Simulation summary

HgMg$_2$ (Pnma) | DFT (r2SCAN) | average Bader volume of Mg: 7.8 Å³ | average Bader volume of Hg: 47.2 Å³
Zn$_4$Ca$_3$Sr (P4/mmm) | DFT (r2SCAN) | average Bader volume of Sr: 20.9 Å³ | average Bader volume of Ca: 15.8 Å³ | average Bader volume of Zn: 34.1 Å³
Sn$_4$PtPd$_{15}$ (P4/mmm) | DFT (r2SCAN) | average Bader volume of Pd: 15.8 Å³ | average Bader volume of Pt: 17.5 Å³ | average Bader volume of Sn: 15.4 Å³
FeNbZr (Amm2) | DFT (r2SCAN) | average Bader volume of Zr: 15.9 Å³ | average Bader volume of Nb: 19.6 Å³ | average Bader volume of Fe: 17.2 Å³
Pd$_6$Ba$_5$ (Cmmm) | DFT (r2SCAN) | average Bader volume of Ba: 28.8 Å³ | average Bader volume of Pd: 29.7 Å³
Ba3Zn2Sn3 (Cmcm) | DFT (r2SCAN) | average Bader volume of Ba: 31.1 Å³ | average Bader volume of Zn: 25.1 Å³ | average Bader volume of Sn: 42.0 Å³
TcAg$_2$Br$_6$ (R-3) | r²SCAN+rVV10 | average Bader volume of Ag: 20.6 Å³ | average Bader volume of Tc: 13.9 Å³ | average Bader volume of Br: 30.8 Å³
CmZrO$_4$ (R-3m) | DFT (r2SCAN) | average Bader volume of Cm: 14.5 Å³ | average Bader volume of Zr: 10.0 Å³ | average Bader volume of O: 11.9 Å³
Zr2PdGa2 (P4/mbm) | DFT (r2SCAN) | average Bader volume of Zr: 15.6 Å³ | average Bader volume of Pd: 22.6 Å³ | average Bader volume of Ga: 18.0 Å³
Nb3N (Pnma) | DFT (r2SCAN) | average Bader volume of Nb: 16.9 Å³ | average Bader volume of N: 9.8 Å³
Li2NpN2 (P-3m1) | DFT (r2SCAN) | average Bader volume of Li: 3.2 Å³ | average Bader volume of Np: 17.1 Å³ | average Bader volume of N: 17.5 Å³
FeMnO$_3$ (Ibca) | r²SCAN+U | average Bader volume of Mn: 8.5 Å³ | average Bader volume of Fe: 7.8 Å³ | average Bader volume of O: 12.1 Å³
Sc$_4$Sb$_2$TeSe (P2/m) | DFT (r2SCAN) | average Bader volume of Sc: 12.2 Å³ | average Bader volume of Sb: 37.7 Å³ | average Bader volume of Te: 37.4 Å³ | average Bader volume of Se: 32.3 Å³
AgY$_4$TeSe$_2$ (P2/m) | r²SCAN+rVV10 | average Bader volume of Ag: 35.1 Å³ | average Bader volume of Y: 16.6 Å³ | average Bader volume of Te: 38.9 Å³ | average Bader volume of Se: 32.0 Å³
Ga$_3$Ir$_2$Li$_3$ (R3m) | DFT (r2SCAN) | average Bader volume of Li: 3.2 Å³ | average Bader volume of Ir: 26.6 Å³ | average Bader volume of Ga: 15.1 Å³
Nb$_3$GeB (Cmcm) | DFT (r2SCAN) | average Bader volume of Nb: 14.9 Å³ | average Bader volume of Ge: 19.4 Å³ | average Bader volume of B: 12.2 Å³
SnPt$_2$ (Pnma) | DFT (r2SCAN) | average Bader volume of Pt: 18.9 Å³ | average Bader volume of Sn: 14.6 Å³
AuYOSe (P4/nmm) | DFT (r2SCAN) | average Bader volume of Y: 13.7 Å³ | average Bader volume of Au: 20.1 Å³ | average Bader volume of O: 12.8 Å³ | average Bader volume of Se: 26.8 Å³
TaNaS$_6$ (Cc) | DFT (r2SCAN) | average Bader volume of Na: 10.1 Å³ | average Bader volume of Ta: 11.5 Å³ | average Bader volume of S: 25.1 Å³
Au$_2$V$_3$Ti$_3$ (Pmm2) | DFT (r2SCAN) | average Bader volume of Ti: 11.4 Å³ | average Bader volume of V: 13.2 Å³ | average Bader volume of Au: 25.2 Å³
ZnCu$_2$Ta (P4mm) | DFT (r2SCAN) | average Bader volume of Ta: 15.8 Å³ | average Bader volume of Cu: 12.6 Å³ | average Bader volume of Zn: 13.4 Å³
HgRb$_2$B$_9$Se$_9$ (P-1) | DFT (r2SCAN) | average Bader volume of Rb: 31.6 Å³ | average Bader volume of Hg: 29.1 Å³ | average Bader volume of B: 7.4 Å³ | average Bader volume of Se: 37.6 Å³
PtRh$_3$Y$_2$ (R-3m) | DFT (r2SCAN) | average Bader volume of Y: 14.6 Å³ | average Bader volume of Rh: 18.8 Å³ | average Bader volume of Pt: 21.2 Å³
Sn$_2$Pd$_4$MgLa (R-3m) | DFT (r2SCAN) | average Bader volume of La: 22.5 Å³ | average Bader volume of Mg: 5.3 Å³ | average Bader volume of Pd: 22.0 Å³ | average Bader volume of Sn: 20.6 Å³